Within r2SCAN, YCoF$_6$ (R-3) (lattice parameters set to InCoF$_6$ values) (remark: doubtful: the run may have ended in a false, metastable or unconverged electronic or spin state) is found to have an electronic density of states near the Fermi level (within about 0.2 eV) of 0.676 states/eV per atom and a spin polarization near E$_F$ of -100 %.
Within LDA (VWN), HfPtSe$_3$Te (P3m1) (biaxially strained by +1.5% in the (0001) plane, cell otherwise fixed) is found to have an electronic density of states near the Fermi level (within about 0.2 eV) of 0.148 states/eV per atom.